Relaxed structures from a DFT study of the ligand transfer F* + Al(C2H5)3 → C2H5* + AlF(C2H5)2, which hands C2H5 to a top Li atom (originally bonded to 5 F) on LiF(100)

They can include metastable forms and reference structures, such as a clean host or a free molecule. Learned potentials proposed many of the starting structures, and made any amorphous part.

A slab (AlC6F75H15Li75), relaxed in r2SCAN+rVV10 with the first 60 atoms held:
172
Lattice="11.5842 0 0 -5.4514 10.2214 0 0 0 25" pbc="T T F"
F 0 0 6
F 2.726 0.682 6.001
F 5.452 1.363 6.001
F 8.177 2.044 6.001
F -0.681 2.726 6
F 2.045 3.407 6.001
F 4.77 4.088 6
F 7.496 4.77 6
F -1.363 5.451 6
F 1.363 6.133 6.001
F 4.089 6.814 6
F 6.814 7.496 6
F -2.044 8.177 6
F 0.682 8.859 6
F 3.407 9.54 6
Li 7.155 0.34 6.057
Li 9.881 1.022 6.057
Li 1.022 1.703 6.057
Li 3.748 2.385 6.057
Li 6.473 3.066 6.057
Li 9.199 3.748 6.058
Li 0.341 4.429 6.057
Li 3.066 5.111 6.057
Li 5.792 5.792 6.057
Li -3.066 6.473 6.057
Li -0.341 7.155 6.058
Li 2.385 7.836 6.057
Li 5.111 8.518 6.057
Li -3.748 9.199 6.057
Li -1.022 9.881 6.058
Li 0 0 7.998
F 7.155 0.341 8.009
Li 2.725 0.681 7.998
F 9.881 1.022 8.008
Li 5.451 1.363 7.999
F 1.023 1.704 8.008
Li 8.177 2.044 7.998
F 3.748 2.385 8.009
Li -0.682 2.725 7.998
F 6.474 3.067 8.008
Li 2.044 3.407 7.998
F 9.2 3.748 8.008
Li 4.77 4.088 7.998
F 0.341 4.429 8.008
Li 7.495 4.77 7.998
F 3.067 5.111 8.009
Li -1.363 5.451 7.998
F 5.793 5.792 8.008
Li 1.363 6.133 7.998
F -3.066 6.474 8.008
Li 4.088 6.814 7.998
F -0.34 7.155 8.008
Li 6.814 7.495 7.998
F 2.385 7.837 8.009
Li -2.045 8.177 7.998
F 5.111 8.518 8.008
Li 0.681 8.858 7.998
F -3.747 9.199 8.008
Li 3.407 9.54 7.998
F -1.022 9.881 8.008
Li 7.152 0.345 9.994
F 2.721 0.674 9.996
Li 9.882 1.025 9.997
F 5.45 1.366 9.989
Li 1.021 1.704 9.997
F 8.177 2.046 9.992
Li 3.748 2.384 9.995
F -0.681 2.724 9.991
Li 6.476 3.067 9.999
F 2.047 3.405 9.989
Li 9.197 3.746 9.999
F 4.774 4.095 9.997
Li 0.344 4.427 9.993
F 7.494 4.778 10
Li 3.065 5.111 9.995
F -1.368 5.454 9.996
Li 5.788 5.782 9.989
F 1.364 6.133 9.987
Li -3.057 6.466 9.99
F 4.098 6.817 9.996
Li -0.339 7.158 9.994
F 6.816 7.494 9.981
Li 2.383 7.836 9.995
F -2.053 8.175 9.997
Li 5.103 8.523 9.988
F 0.679 8.861 9.988
Li -3.742 9.207 9.989
F 3.413 9.538 9.996
Li -1.021 9.882 9.997
F 6.135 10.213 9.997
Li 6.819 7.485 11.877
F 7.151 0.345 11.971
Li 2.727 0.686 11.994
F 9.88 1.018 11.976
Li 5.449 1.367 11.992
F 1.024 1.696 11.976
Li 8.176 2.047 11.994
F 3.744 2.383 11.972
Li -0.68 2.723 11.991
F 6.472 3.071 11.978
Li 2.044 3.405 11.988
F 9.2 3.747 11.976
Li 4.766 4.086 11.991
F 0.348 4.424 11.966
Li 7.495 4.773 12.017
F 3.068 5.113 11.969
Li -1.354 5.445 11.985
F 5.81 5.821 12.018
Li 1.365 6.133 11.983
F -3.092 6.489 12.017
Li 4.091 6.815 11.999
F -0.339 7.157 11.966
F 2.385 7.843 11.966
Li -2.047 8.177 12.002
F 5.143 8.499 12.008
Li 0.679 8.863 11.984
F -3.767 9.168 12.015
Li 3.399 9.547 11.986
F -1.027 9.886 11.97
Li 6.134 10.218 12.002
Li 7.151 0.346 13.937
Li 9.878 1.035 13.947
Li 1.016 1.716 13.942
Li 3.745 2.39 13.943
Li 6.474 3.051 13.947
Li 9.211 3.734 13.946
Li 0.345 4.427 13.935
Li 3.047 5.108 13.931
F -1.326 5.44 13.938
F 4.084 6.84 13.945
Li -0.32 7.16 13.925
Li 2.37 7.836 13.926
F -2.046 8.2 13.947
Li -1.007 9.887 13.935
F 2.729 0.698 13.987
F 5.452 1.362 13.978
F 8.177 2.046 13.982
F -0.678 2.715 13.978
F 2.037 3.411 13.978
F 4.745 4.076 13.956
F 7.495 4.769 13.978
Li 5.731 5.7 14.017
F 1.37 6.138 13.972
Li -2.957 6.411 14.01
Li 5.03 8.566 13.968
F 0.68 8.859 13.973
Li -3.703 9.28 13.992
F 3.388 9.551 13.964
F 6.135 10.196 13.959
F 6.842 7.416 14.477
H -2.026 6.948 15.943
H 4.675 5.988 16.049
H 4.704 9.457 16.124
H 6.366 3.955 16.223
H 8.79 4.409 16.163
Al 6.98 7.165 16.35
H -4.321 9.754 16.401
C -2.73 6.545 16.681
C 5.494 5.896 16.775
C -2.409 5.068 16.947
C 5.793 4.412 17.035
H -1.334 4.879 17.036
C 6.685 9.024 16.989
C 5.227 9.493 17.086
H 4.885 3.814 17.17
H 10.578 0.299 17.452
H -2.467 7.116 17.584
H 5.048 6.317 17.688
H 4.653 8.857 17.764
H 6.397 4.283 17.934
H 8.713 4.724 17.873
H -4.449 9.084 17.989
